Calculated properties

perovskite-type SrZrO₃ with 2 Nd and 1 vacancy, both on the Sr sublattice, per 8 formula units, cell relaxed to zero stress, most favorable configuration found, in space group Pm by r2SCAN+rVV10 (remark: not checked against measurements; 4f levels left out) -> normalized projection of the VBM onto O atoms 0.96, proportion of the conduction band edge derived from zirconium states 0.82, proportion of the conduction band edge derived from oxygen states 0.08, proportion of the conduction band edge derived from strontium states 0.08
anatase-type TiO₂ with Ti-site co-doping by 1 La and 1 V per 16 formula units, lowest in energy of the arrangements tried, cell shape and volume relaxed, space group P1 by r2SCAN+rVV10 (remark: not checked against measurements) -> normalized projection of the VBM onto O atoms 0.97, proportion of the conduction band edge derived from vanadium states 0.75, proportion of the conduction band edge derived from oxygen states 0.15, proportion of the conduction band edge derived from titanium states 0.11